First-principles data

When V7Fe6 in R-3m is calculated with PBEsol, the volume per atom is 11.7 Å^3/atom.

We ran PBE on MoAg in R$\bar{3}$m, no. 166 (in the MoCu lattice) and found that its density of states within about 0.2 eV of the Fermi energy is 0.651 states/eV per atom and its average v$_{F}$ is 6.702 10⁵ m/s.

When BN in Fm-3m is calculated with LDA, the calculated band-gap energy is 1.36 eV. In experiments on BN (phase not stated), the band gap is 6.4 eV (300 K, indirect).

We ran PW91 on ScTaPd$_{6}$ in P4/mmm, no. 123 (uniaxially strained by +4.5% along [001]) (remark: doubtful) and found that its density of states within about 0.2 eV of the Fermi energy is 0.237 states/eV per atom.

We ran LDA on Fe$_{4}$N in P$\bar{4}$3m, no. 215 and found that its density of states within about 0.2 eV of the Fermi energy is 1.063 states/eV per atom, its spin polarization around the Fermi energy is -51.22 % and its maximum local spin moment is 2.280 μ_B. Experimentally, Fe4N (E2_1 cubic, Pm-3m) has an ordered moment of 2.98 μB (for Fe, 1a site).

When Ni$_{3}$ZnMn$_{4}$O$_{12}$ in R$\bar{3}$, no. 148 is calculated with PBE+U, the maximum local spin moment is 3.180 μ_B.

When Ca$_{2}$H$_{2}$ClBr in P4mm, no. 99 is calculated with HSE06, the calculated band-gap energy is 5.23 eV.

We ran PET-OMAD-S (machine-learned potential) on ZnSiN$_{2}$ in R3m, no. 160 and found that its E$_{form}$ is -0.63 eV per atom.